Calculated properties

At the DFT (r2SCAN) level, LiPPd$_2$ (Fm-3m, No. 225) shows a shear modulus of 38 GPa and a Young's modulus of 103 GPa. According to DFT (r2SCAN), B$_4$BiHf$_2$O$_{12}$Tl (R-3, No. 148) has a shear modulus of 38 GPa and a Young's modulus of 100 GPa. According to DFT (r2SCAN), tantalum dioxybromide (P4/mmm, No. 123) has a shear modulus of 29 GPa and a Young's modulus of 73 GPa. According to DFT (r2SCAN), B$_5$Co$_3$Ru (Cmcm, No. 63) has a shear modulus of 123 GPa and a Young's modulus of 327 GPa.